{"compound": "the transition state of the gas-phase protolysis Pt(CH3)2(CO)2 + HI → Pt(CH3)I(CO)2 + CH4", "system": "singlet path", "method": "ωB97X-D3(BJ)", "breaking Pt–C bond length [angstrom]": 2.23, "Mayer bond order (MBO) of the Pt–C bond being broken": 0.60, "breaking H–I bond length [angstrom]": 1.96, "Mayer bond order (MBO) of the H–I bond being broken": 0.53, "forming Pt–I bond length [angstrom]": 3.14, "Mayer bond order of the developing platinum–iodine bond": 0.21}